Computed values

tetragonal Be₂SnGeP₄ [No. 82]; r²SCAN; ρ: 3.70 g cm⁻³; E_compound − E_competing phases: 15 meV per atom; cohesive energy: 3.84 eV atom⁻¹
Bi(N3)3 [P-1]; r2SCAN+rVV10; ρ: 4.14 g cm⁻³; E_compound − E_competing phases: 567 meV per atom; cohesive energy: 4.05 eV atom⁻¹
MnN [R3m]; HSE; ρ: 4.91 g cm⁻³; E_compound − E_competing phases: 264 meV per atom
cubic Zr₃TlN [No. 221], no spin; r²SCAN; ρ: 8.90 g cm⁻³; cohesive energy: 5.63 eV atom⁻¹; Fermi-level density of states: 0.847 per eV per atom
monoclinic Ba₂Y₃S₆ [No. 12]; r2SCAN+rVV10; ρ: 4.04 g cm⁻³; E_compound − E_competing phases: 39 meV per atom; cohesive energy: 5.68 eV atom⁻¹; Fermi-level density of states: 0.25 per eV per atom
orthorhombic FeSi₂ [No. 64]; r²SCAN; ρ: 5.08 g cm⁻³; E_compound − E_competing phases: -100 meV per atom; cohesive energy: 4.95 eV atom⁻¹; vs experiment: density 4.93 g/cm³ (β, orthorhombic, X-ray)
orthorhombic InWO₄ [No. 65]; r²SCAN; ρ: 8.31 g cm⁻³; E_compound − E_competing phases: 53 meV per atom; cohesive energy: 5.65 eV atom⁻¹
triclinic Sr₇CuZr₈(BO₃)₁₆ [No. 1]; r2SCAN0; ρ: 4.12 g cm⁻³; E_compound − E_competing phases: 31 meV per atom